crystal  system  theory  remark  indium 3d core-level binding energy minus its mean value in the film without defects [eV]
a-InGaZnO<sub>4</sub> (low density, 5.24 g/cc)  In atom (neighbours O at 2.11, 2.12, 2.12, 2.14 and 2.29 Å; nearest metal Zn at 2.93 Å), defect-free, quenched sample 1  r2SCAN ΔSCF  not checked against measurements; a learned potential made the glass  -0.03